crystal & space group & case & method & remark & result \\
\hline
ordered Mg$_{0.5}$Zn$_{1.5}$La & P4/mmm & +4.5% shear strain between [110] and [001] & r2SCAN & - & density of states within about 0.2 eV of the Fermi level 0.759 states/eV per atom; energy relative to the unstrained cell 4.323 meV/atom; shear stress 1.333 GPa \\
PdCu$_{2}$Al & P4/mmm & - & LDA & - & density of states within about 0.2 eV of the Fermi level 0.415 states/eV per atom; mean Fermi velocity 6.499 10⁵ m/s \\
HfZrMoSe$_{6}$ & R3 & - & TPSS & - & density of states within about 0.2 eV of the Fermi level 0.383 states/eV per atom; spin polarisation near the Fermi level 70.80 %; largest spin moment on one atom 1.606 μB \\
Zr$_{3}$NiO & Cmcm & +2.25% biaxial strain in the (010) plane & PBEsol & doubtful: the average over energy may be far from the value at the Fermi level itself, and can even change the other way & density of states within about 0.2 eV of the Fermi level 0.681 states/eV per atom \\